Simulation summary

Bi at the Σ3 (112)[1-10] symmetric tilt grain boundary in bcc Mo, one solute atom per 0.73 nm² | DFT (PBEsol) (remark: only its sign in r2SCAN was checked against measurements) | Rice-Wang embrittlement energy per solute atom, signed negative for embrittlers and positive for cohesion enhancers, solute not redistributed after cleavage: -3.86 eV